First-principles data

Crystal	Space group	Method	Average volume per atom [Å³ per atom]
Ba2SrMg	P4/mmm	DFT-r2SCAN	52.3
K5LiSb2	R-3m	BEEF-vdW	39.7
RuIrPd	P3m1	DFT-PBEsol	14.0
rhombohedral AuLiH2	R-3m	DFT-r2SCAN	10.7
Ni2AgCuIn8	P422	DFT-r2SCAN	19.6
MgAl2Te4	Ama2	PET-OMAD-S (machine-learned potential)	31.7
monoclinic ordered Mg0.5Zn0.5Ge0.5Si0.5O3	Cc	DFT-PBEsol	11.2
Zr4PdAu	P4/mmm	DFT-PBEsol	20.0
cubic InAg2Mg	Fm-3m	DFT-PBEsol	18.3
triclinic ordered Ba0.5Sr0.5Al2O4	P1	SevenNet-0+D3(BJ) (machine-learned potential)	14.5
orthorhombic MnCa2O3	Immm	DFT-PBEsol	12.5
monoclinic PtHf2Se4TeS	Cm	vdW-DF3-opt2	23.8